DFT results

crystal, space group, case, method, remark, result
iridium (Ir), Fm-3m, B interstitial at the (111) intrinsic stacking fault, RPBE on r²SCAN geometries, not checked against measurements, "segregation energy (on the lowest site in the fault, negative if bound) 0.242 eV; segregation energy (on the lowest site near the fault, negative if bound) 0.023 eV"
ZnF2(110) surface, -, "reaction Zn(NMe2)2* → Zn vacancy + Zn(NMe2)2(g) at a top Zn atom (originally bonded to 5 F), 1.65 nm² surface cell", HSE06-D3(BJ)//r²SCAN+rVV10, not checked against measurements; a state may be metastable, desorption energy of the etch product 2.92 eV
otherwise clean Ge(001)-2×1 with its in-plane lattice constant strained by +1.5%, -, "reaction BH2* → BH* + H* (decomposition of an adsorbed fragment; the group's H moves to a surface Ge atom that is three or more bonds from its site, and its B atom bonds to a surface Ge atom that is bonded to its site) at the two atoms of one dimer (Ge-BH2 and Ge-H), 2.64 nm² surface cell", RPBE//r²SCAN+rVV10, r2SCAN+rVV10 missed its lab check on barriers; the surface rearranged as it relaxed, activation barrier 1.71 eV; reverse barrier 1.08 eV
reaction AlH(CH3)2* → Al(CH3)2* + H* on Al-terminated θ-CuAl2(001) precovered with 15.7 Al per nm², -, surface cell area 1.46 nm², RPBE//rev-vdW-DF2, the surface itself rearranges, "activation barrier from the adsorbed reactant 0.21 eV; reverse activation barrier from the separately adsorbed products 0.18 eV; energy of the transition state relative to the gas-phase reactant -0.49 eV; energy of the transition state less that on the clean surface, both relative to the gas 0.08 eV"
CO adsorbed on the (100) face of CoSi terminated by both cobalt and silicon and already bearing 15.4 silicon adatoms per square nanometer, -, surface cell area 1.17 nm², rev-vdW-DF2, this method missed its lab check on clean surfaces, adsorption energy (negative if bound) -0.90 eV; change in adsorption energy from the clean surface (positive if weaker) 1.19 eV
diamond cubic elemental silicon, -, "zinc-carbon pair (Zn_Si–C_Si), charge -1, spin 1/2, about Cs symmetry, nucleus: Si with 4 Si at 2.36 to 2.38 Å, 2.37 Å from the atom with the most spin, mean of 2 alike", r²SCAN on HSE06 geometries, the isotropic part lacks core polarization, isotropic ²⁹Si hyperfine coupling a -21.3 MHz; axial ²⁹Si hyperfine coupling b (A∥ = a + 2b) -5.44 MHz
Ga2O3 in the amorphous phase, -, "Ga atom (neighbours O at 1.84, 1.84, 1.86 and 1.90 Å; nearest metal Ga at 3.16 Å; 4.13 Å from the defect) at an O vacancy (charge +1; the missing O was bonded to 4 Ga; nearest metals Ga at 1.7 Å, Ga at 2.1 Å, Ga at 2.2 Å, Ga at 2.3 Å and Ga at 3.3 Å)", HSE06 on r²SCAN geometries, not checked against measurements; a learned potential made the glass; this method's Ga and In couplings were 30 to 70% too small in two measured radicals; the isotropic part lacks core polarization; this form is never the stable one in HSE06, isotropic ⁶⁹Ga hyperfine coupling 104 MHz; principal ⁶⁹Ga hyperfine value (smallest in size) 100 MHz; principal ⁶⁹Ga hyperfine value (middle in size) 100 MHz; principal ⁶⁹Ga hyperfine value (largest in size) 111 MHz
alpha-aluminium oxide, -, "aluminum vacancy (V_Al), charge +1, spin 1, about C1 symmetry, nucleus: O with 1 O at 1.48 Å and 2 Al at 1.99 to 2.10 Å, 2.7 Å from the atom with the most spin", HSE06, the state is in doubt, isotropic ¹⁷O hyperfine coupling a -4.30 MHz; axial ¹⁷O hyperfine coupling b (A∥ = a + 2b) -3.11 MHz; quadrupole coupling eQVzz/h of ¹⁷O -20.8 MHz; field-gradient asymmetry η 0.22; net spin on the atom (in its Voronoi cell) 0.033 electrons; net s spin on the atom (in its PAW sphere) 0.001 electrons
Hf2Si2O5N2 glass, -, "reaction Hf-N + H2O → Hf-OH + H-N of one molecule with one Hf-N bond, one typical 2.08 Å bond, attacked Hf coordination: 5 O + 2 N, leaving N coordination: 1 Si + 2 Hf, angles to the bond at that N: 106°, 122°", rev-vdW-DF2 on r²SCAN+rVV10 geometries, "barely checked against measurements; a learned potential made the glass; other bonds change too; probably about 0.2 eV too low, to judge by coupled cluster on molecules; the search is unsure in glasses with a metal; the attacked bond doesn't fully break", transition-state energy (relative to the free gas and the empty glass) 0.93 eV
MoO2Cl2* + Si* → MoO2Cl* + SiCl* step on the (110) surface of Mo, -, -, rev-vdW-DF2, this method puts whole depositions too far uphill, reaction energy (each species adsorbed separately) 0.48 eV
tetragonal PbTiO3(001) film (space group P4mm) between two short-circuited SrO-terminated SrIrO3(001) electrodes, -, "17 cation layers, TiO2-terminated, cubic perovskite SrIrO3 strained to match the film, abrupt interfaces, single domain", PBEsol on r²SCAN+rVV10 geometries, "the same calculation in r2SCAN+rVV10 missed its lab check; carriers spilled into the film in r2SCAN+rVV10, so barriers and fields reflect a pinned band edge, not the interface; includes any change in the interface's bonding", change in the electron barrier on polarization switching (pointing away from the electrode minus toward it) 1.25 eV
InGaZnO4 in the amorphous phase, -, "Ga atom (bonded to 4 O; 2.78 Å from the defect) at interstitial H (charge -1; as a hydroxyl; nearest metals Ga at 2.5 Å, Ga at 2.5 Å, Ga at 2.8 Å, Ga at 2.9 Å and In at 3.0 Å)", LAK on r²SCAN geometries, "such values missed their lab check; a learned potential made the glass; metals trap two of the electrons, and in HSE06 such forms are almost never as stable as charge +1; includes a lasting rearrangement of the glass", quadrupole coupling C_Q of ⁷¹Ga 16.6 MHz
scandium–rubidium neutral-atom pair in isolation, -, "zero of energy at infinitely separated atoms, lowest electronic state obtained", scalar-relativistic LDA, not checked against measurements, interaction energy (0.25 Å apart) 8337.0 eV; interaction energy (0.3 Å apart) 5464.3 eV; interaction energy (0.35 Å apart) 3801.0 eV; interaction energy (0.4 Å apart) 2645.4 eV; interaction energy (0.45 Å apart) 1864.7 eV; interaction energy (0.5 Å apart) 1357.4 eV
LaCl3(10-10) surface, -, "top La atom (originally bonded to 8 Cl) carrying 1 CO, 1.96 nm² surface cell", r²SCAN+rVV10, -, Bader charge of the La atom 2.14 e; total Bader charge of the ligands 0.01 e; outward displacement of the La atom 0.06 Å; length of the La atom's shortest bond to the surface 2.90 Å; number of the La atom's remaining bonds to the surface 8
amorphous In-Ga-Zn-O (In:Ga:Zn = 1:3:2), -, "O atom (bonded to 1 In, 2 Ga and 1 Zn; 3.02 Å from the defect) at an O vacancy (charge +2; the missing O was bonded to 1 In and 2 Ga; nearest metals Ga at 2.2 Å, In at 2.6 Å, Ga at 3.0 Å, Zn at 3.4 Å and In at 3.5 Å)", HSE06 on r²SCAN geometries, such values missed their lab check; a learned potential made the glass; includes a lasting rearrangement of the glass, quadrupole coupling C_Q of ¹⁷O -2.87 MHz
"HBr adsorbed on Si0.5Ge0.5(100) with OH on the Si and H on the Ge of each dimer, on alternate sides of the row", -, "adsorbed without dissociation, 0.82/nm²", r²SCAN+rVV10, one random arrangement of the alloy, "shortest hydrogen bond (Br-H···O, from the adsorbate's H to the acceptor) 1.63 Å; largest change in Br-H bond length on adsorption 0.059 Å"
gas-phase reaction Sc(OtBu)3 + H2O → Sc(OH)(OtBu)2 + tBuOH, -, -, transition-state theory on ωB97M-V//PBE0-D3(BJ), not checked against measurements; the saddle lies below the separated products; the reactants first form a complex; the barrier from the reactants' complex may be much higher, log10 of the rate per molecule in s⁻¹ under 100 Pa of the co-reactant (400 °C) 6.3
surface reaction Ti(CH3CH(CH3)O)(NH2)(ads) + H(ads) → Ti(NH2)(ads) + CH3CH(CH3)OH(ads) on N/Ti-terminated TiN(100), -, -, rev-vdW-DF2, -, Ti-O distance in the transition state (breaking bond) 3.44 Å; O-H distance in the transition state (forming bond) 0.98 Å; magnitude of the transition state's imaginary frequency (rigid slab) 78 cm-1; net Bader charge on the adsorbate in the transition state 0.13 e; zero-point correction to the forward barrier 0.12 eV
"Cl-substituted anatase TiO2(101), with 3.4 O/nm² of the initially bare surface replaced by 2 Cl per O", -, 1.16 nm² surface cell, RPBE//r²SCAN+rVV10, -, shift of the vacuum level from the unmodified surface (against the potential deep in the slab) 1.23 eV
gas-phase protolysis Ru(EtCp)(dmpd) + HCl → Ru(EtCp)Cl + Hdmpd, -, "Hdmpd: 2,4-dimethyl-1,3-pentadiene, dmpd: 2,4-dimethylpentadienyl", ωB97X-D3(BJ), -, reaction entropy at 298 K and 1 bar 93.9 J/(mol K); zero-point contribution to the reaction enthalpy 5.3 kJ/mol
ditungsten nitride (W2N), I41/amd, "titanium diffusion via vacancies, occupying the W lattice site, associated with a missing W atom", optB86b-vdW on r²SCAN geometries, "not checked against measurements; may be off by 1 eV or more, as the host rearranges round the W vacancy; the host's order may not be its lowest", solute-vacancy binding energy (positive if they attract) 1.31 eV
antipolar orthorhombic (Pbca) ZrO2 with uncompensated vacancies on 1.56% of the O sites, -, "stress-free, Zr32O63 cell", HSE06 on r²SCAN+rVV10 geometries, not checked against measurements, highest filled level relative to the polar Pca21 phase's (aligned at the anions) -0.03 eV; lowest empty level relative to the polar Pca21 phase's (aligned at the anions) -0.05 eV
amorphous SiO2 surface bearing 4.1 OH groups per nm², -, "reaction O-H* + MoO2Cl2 → O-MoO2Cl* + HCl at a full inhibitor layer of trimethoxy(propyl)silane (bound by Si(nPr)(OMe)3 + H* → SiC5H13O2* + CH4O; 2.8 per nm²), 1.45 nm² periodic slab, gas held at 10 Pa", transition-state theory on r²SCAN+rVV10, not checked against measurements; one patch of a glass that a learned potential made; the slab has a lower form; with estimated vibrations, "log10 of the net rate per site in s⁻¹, ignoring competing reactions (250 °C) -9.7; log10 of the net rate per site in s⁻¹, ignoring competing reactions (400 °C) -7.8; log10 of the net rate per site in s⁻¹, ignoring competing reactions (550 °C) -6.6"
zb-Al0.75Sc0.25N:Y with Y on 4.17% of cation sites, -, "fully relaxed, single Al34Sc12Y2N48 SQS", r²SCAN+rVV10, not checked against measurements, energy relative to the wurtzite phase 114.8 meV per formula unit
aqueous-phase deprotonation [Zn(C3H4N2)(H2O)5]²⁺ → [Zn(C3H4N2)(OH)(H2O)3]⁺ + H⁺ + H2O, -, "ligand, in any protonation state: imidazole", r²SCAN-D4/SMD//B3LYP-D4 with no outer waters and a literature proton hydration energy, the same calculation in ωB97M-V/SMD missed its lab check; the method's mean absolute error on like measurements is 4.0 log units, pKa at 25 °C 7.7
solid Zr2(NMe2)8, -, "molecular solid, C2/c, 2 f.u. per primitive cell, assumed isostructural with the hafnium analogue", rev-vdW-DF2, -, density 1.419 g/cm³; lattice constant along the unique axis 8.459 Å; lowest optical phonon wavenumber at Γ 22 cm-1
"B-doped layered hexagonal AlN (4.17% of cation sites, layers held flat)", -, "fully relaxed, single Al46B2N48 SQS", HSE06 on r²SCAN+rVV10 geometries, not checked against measurements, highest filled level relative to the wurtzite phase's (aligned at the anions) 1.33 eV; lowest empty level relative to the wurtzite phase's (aligned at the anions) 0.11 eV
wurtzite Al0.75Sc0.25N with C on 4.17% of the anion sites and O on 4.17% of the anion sites, -, "stress-free, one quasi-random Al36Sc12C2N44O2 cell", r2SCAN, -, longitudinal sound speed along c at open circuit 9.23 km/s
amorphous In-Ga-Zn-O (In:Ga:Zn = 2:1:1), -, "O atom (bonded to 2 In at 1.99 Å), quenched, defect-free, sample ID 5", r2SCAN, such values missed their lab check; a learned potential made the glass, quadrupole coupling C_Q of ¹⁷O 5.71 MHz; field-gradient asymmetry η 0.72
amorphous Ga-Zn-O with Ga:Zn = 5:1, -, "O atom (bonded to 2 Ga and 1 Zn; 1.90 Å from the defect) at interstitial H (charge +1; as a hydroxyl; nearest metals Ga at 2.3 Å, Ga at 2.4 Å, Ga at 2.5 Å, Ga at 2.5 Å and Ga at 3.1 Å)", HSE06 on r²SCAN geometries, such values missed their lab check; a learned potential made the glass, quadrupole coupling C_Q of ¹⁷O -4.79 MHz
β-trisilicon tetranitride, -, "phosphorus-boron pair (P_Si–B_Si), charge -1, spin 1/2, about C1 symmetry, nucleus: Si with 4 N at 1.75 to 1.79 Å, 2.52 Å from the atom with the most spin", PBEsol on HSE06 geometries, this charge is never the stable one, net spin on the atom (in its Voronoi cell) 0.126 electrons
Ti5Ge3, P63/mcm, DFT-r2SCAN optimised crystal structure, LAK + Boltzmann transport with a constant mean free path, not checked against measurements, "transverse orbital magnetoresistance Δρ/ρ (averaged over three axes, with field times mean free path at 100 T nm) 1.2 %; transverse orbital magnetoresistance Δρ/ρ (averaged over three axes, with field times mean free path at 1000 T nm) 33 %; longitudinal orbital magnetoresistance Δρ/ρ (averaged over three axes, with field times mean free path at 100 T nm) 0.37 %; longitudinal orbital magnetoresistance Δρ/ρ (averaged over three axes, with field times mean free path at 1000 T nm) 9.4 %"